formula  theory  remark  transition-state energy relative to the adsorbed reactant [eV]
loss of one H atom from adsorbed CH<sub>3</sub>C(O)CHC(CH<sub>2</sub>)O to the surface, forming CH<sub>3</sub>C(O)CHC(CH)O* and H*, on Si-terminated CoSi<sub>2</sub>(111)  optB88-vdW//rev-vdW-DF2  the same calculation in rev-vdW-DF2 missed its lab check; the surface itself rearranges  0.91
BO* + * → B* + O* on Al-terminated Al<sub>3</sub>Ta(110), with * a surface site  r2SCAN+rVV10//rev-vdW-DF2  the same calculation in rev-vdW-DF2 missed its lab check  1.59
the reaction SiH2CH3* → CH3* + SiH2* on Si-terminated NiSi2(111)  r2SCAN+rVV10//rev-vdW-DF2  the same calculation in rev-vdW-DF2 missed its lab check  1.38
CH<sub>3</sub>CHCH(a) → CH<sub>3</sub>CCH(a) + H(a) on Al<sub>3</sub>Sc(111)-Al/Sc  RPBE//rev-vdW-DF2  -  0.65